crystal; case; method; remark; result
clean (111) surface of iridium; "surface Ir atom (bonded to 9 Ir, and to 2 C and Ir of the adsorbate; 0.3 Å above the adsorbate-free surface's top heavy atom) beside intact adsorbed (1,3-cyclohexadiene)(methylcyclopentadienyl)iridium, coverage 0.98 per nm²"; PBEsol ΔSCF on r2SCAN+rVV10 geometries; "its lab check passed, but had no case like this; partly dissociated, with a bond stretched by over 18%"; "Fermi-referenced Ir 4f7/2 XPS binding energy calibrated to a single measured peak 60.60 eV; iridium 4f7/2 core-electron binding energy shift (ΔCEBE) from the same level in the substrate -0.20 eV"
gaseous (1,5-cyclooctadiene)(ethylcyclopentadienyl)iridium (Ir(EtCp)(cod)); Ir atom (bonded to 9 C), isolated molecule; PBEsol ΔSCF on r2SCAN+rVV10 geometries; "its lab check passed, but lacked some of these elements; its calibration, in a metal, may not carry over; less sure for a transition metal in a compound"; Ir 4f7/2 CEBE (vs. vacuum, calibrated to one measured line) 66.44 eV